Mo3Pt2Cu3 in P-4m2; rev-vdW-DF2; DOS within ~0.2 eV of EF 0.631 states/eV per atom
NaSe2F2 in C2/m, no. 12; LDA; DOS within ~0.2 eV of EF 0.141 states/eV per atom; shear modulus (VRH average) 15.21 GPa; Young's modulus (Voigt–Reuss–Hill average) 40.04 GPa; Hill-averaged Poisson ratio 0.316; longitudinal sound speed in the polycrystalline material 3.639 km/s; shear sound speed (polycrystalline) 1.888 km/s
MgScSe2 in R-3m, no. 166; r2SCAN; DOS within ~0.2 eV of EF 0.525 states/eV per atom; avg. Fermi velocity vF 3.832 10⁵ m/s; intraband plasma frequency ωp (isotropic average) 3.521 eV; in-plane Drude plasma frequency 3.864 eV; Drude ħω_p (c-axis component) 2.706 eV; direction-averaged resistivity scaling figure of merit (ρ0λ) 17.46 10⁻¹⁶ Ω m²
CaCu4As2 in R-3m, no. 166; SOGGA; DOS within ~0.2 eV of EF 0.224 states/eV per atom
NbRuGe in P-6m2; WC; DOS within ~0.2 eV of EF 0.500 states/eV per atom; avg. Fermi velocity vF 5.676 10⁵ m/s
SrAg5 in P6/mmm, -1.5% biaxial strain in the (11-20) plane; PBEsol; DOS within ~0.2 eV of EF 0.409 states/eV per atom; E(ε) − E(0) 3.089 meV per atom; average in-plane stress (tensile positive) -1.680 GPa
La2LiCuSi2 in P-6m2, no. 187; PBEsol; DOS within ~0.2 eV of EF 0.216 states/eV per atom; shear modulus (VRH average) 46.28 GPa; Young's modulus (Voigt–Reuss–Hill average) 114.7 GPa; C11 145.8 GPa; C12 39.36 GPa; C13 49.46 GPa
WIr4Al5 in P4/mmm, no. 123; OFR2; DOS within ~0.2 eV of EF 0.422 states/eV per atom
cubic Laves phase SrPd2; MS-PBEl; DOS within ~0.2 eV of EF 0.468 states/eV per atom
PdAuO2 in R-3m, no. 166; HSE12; DOS within ~0.2 eV of EF 0.396 states/eV per atom; avg. Fermi velocity vF 5.692 10⁵ m/s
TiZrVSe6 in R3, no. 146, lattice fixed to that of TiZrSnSe6; r²SCAN+SOC; DOS within ~0.2 eV of EF 0.386 states/eV per atom; largest local spin magnetic moment μ_spin 1.532 μ_B; largest orbital moment magnitude on any atom 0.054 μ_B
Hf2ZrN in Cmmm, no. 65, +1.2% strain applied along the [010] axis; PBEsol; DOS within ~0.2 eV of EF 0.456 states/eV per atom; avg. Fermi velocity vF 3.849 10⁵ m/s; E(ε) − E(0) 1.491 meV per atom; uniaxial normal stress (compression negative) 2.351 GPa
LaSc2N in R-3m, no. 166; PBEsol; DOS within ~0.2 eV of EF 1.183 states/eV per atom; avg. Fermi velocity vF 2.815 10⁵ m/s; C11 163.1 GPa; C12 39.25 GPa; C13 21.39 GPa; C33 82.83 GPa
Ag2GeTe3 in Imm2, no. 44; HSE06; DOS within ~0.2 eV of EF 0.119 states/eV per atom
Ge2TeSe6 in C2/m, no. 12, lattice fixed to that of Sn2TeSe6; OFR2; DOS within ~0.2 eV of EF 0.116 states/eV per atom
Pt2Cu2Al in I4/mmm, no. 139, lattice fixed to that of Co2Cu2Al; PBEsol; DOS within ~0.2 eV of EF 0.238 states/eV per atom